DFT results

Compound; Symmetry; System; Functional; Remark; Result
Al7BN8; Cm, monoclinic; Ca-on-B substitution, alloy with an ordered atomic arrangement; hybrid DFT (HSE06); not checked against measurements; emission FWHM at 300 K for electron capture in charge state 0 0.63 eV
Al2SbAs; P-4m2; Bi on Al's site, an ordered alloy; hybrid DFT (HSE06); -; emission FWHM at 300 K for electron capture in charge state +1 0.21 eV
Dy2O3; Ia-3; Ce on Dy's site, on the 8a site with 6 O neighbours at a mean 2.28 Å; DD-RSH-CAM; not checked against measurements; full width at half maximum of the emission band at 300 K for hole capture at charge 0 0.78 eV
ordered Mg0.125Zn0.875Se; F-43m, cubic; Sb-on-Se substitution, ordered alloy, 16e site, CN = 4 (Zn), mean bond 2.47 Å; DD-RSH-CAM; this method missed its lab check on levels; emission FWHM at 300 K for electron capture in charge state 0 0.37 eV
ordered Mg0.25Zn0.75Se; P-43m, cubic; W-on-Zn substitution, alloy with an ordered atomic arrangement; DD-RSH-CAM; -; emission FWHM at 300 K for electron capture in charge state +2 0.36 eV
magnesium aluminium oxide spinel; -; interstitial Ta atom; hybrid DFT (HSE06); "a lower state may be missing; this method missed its lab check on levels"; full width at half maximum of the emission band at 300 K for hole capture at charge +3 0.84 eV
zircon (ZrSiO4); -; Re-on-Zr substitution; hybrid DFT (HSE06); -; emission FWHM at 300 K for electron capture in charge state +1 0.91 eV
cubic BAs; F-43m; Ag on B's site; hybrid DFT (HSE06); -; emission FWHM at 300 K for electron capture in charge state 0 0.24 eV
ordered Ga0.75Al0.25P; P-43m, cubic; Ni-on-Ga substitution, alloy with an ordered atomic arrangement; hybrid DFT (HSE06); this method missed its lab check on levels; full width at half maximum of the emission band at 300 K for hole capture at charge -2 0.23 eV
ordered In0.25Al0.75P; P-43m, cubic; Cd-on-Al substitution, alloy with an ordered atomic arrangement; DD-RSH-CAM; "a charge may not be stable; this method missed its lab check on levels"; emission FWHM at 300 K for electron capture in charge state 0 0.23 eV
ordered Mg0.75Cd0.25Te; P-43m, cubic; P-on-Cd substitution, alloy with an ordered atomic arrangement; DD-RSH-CAM; a charge may not be stable; full width at half maximum of the emission band at 300 K for hole capture at charge 0 0.53 eV
tetragonal germanium(IV) oxide; -; Bi-on-Ge substitution; hybrid DFT (HSE06); "a charge may not be stable; this method missed its lab check on levels"; full width at half maximum of the emission band at 300 K for hole capture at charge 0 0.74 eV